Simulation summary

Crystal; Space group; Case; Functional; Remark; Surface energy [J m-2]
BaCaZnAs2; Cmc21; (110) surface, 4.2 Å film; PET-OMat-S (machine-learned potential); -; 0.56
(001) orthorhombic Nb₈Pd surface; Fmmm; 20.6 Å thick layer; HSE; doubtful: it includes the strain energy of another functional's geometry; 2.67
(110) tetragonal Ca₃Pd₂Ag surface; P4/mmm; 7.5 Å thick layer; HISS; doubtful: it includes the strain energy of another functional's geometry; 0.66
(010) orthorhombic SrAu₂SnS₄ surface; I222; 11.4 Å thick layer; PET-OMat-S (machine-learned potential); -; 0.30